DFT results

GGA-PBEsol gives Na2K2PoSe [P4/nmm] a formation energy of -0.95 eV/atom.